Compound  Case  Theory  Remark  2D stress along the metal–O chain axis (sign convention: tension > 0) [N/m]  σ_2D along the halogen-bridged axis (tensile > 0) [N/m]
single-layer NbOBr₂ with the NbOI₂-type structure  at +2% strain along the halogen-bridged axis with the other axis held, relaxed from a polar start  r²SCAN  not checked against measurements  0.10  1.37